Calculated properties

[PBEsol] ordered La4Ge2.5Sn0.5 [I-4], neutral missing La atom (V(La)) (3-fold site), 28-atom cell, from the pure elements: formation energy = 3.32 eV
[PET-MAD-S 1.6 (machine-learned potential)] PbS5Sn4 [I4], neutral missing S atom (V(S)) (next to 1 Pb and 5 Sn), 30-atom cell, from the pure elements: formation energy = 1.77 eV
[r2SCAN] Cu2Sb2SnSr [P-3m1], neutral Sn-on-Sr antisite defect (Sn(Sr)), 24-atom cell, from the pure elements: formation energy = 3.13 eV
[r2SCAN] Cu2Ni7 [P-62m], neutral missing Ni atom (V(Ni)) (13-fold site), 27-atom cell, Cu-rich: formation energy = 1.60 eV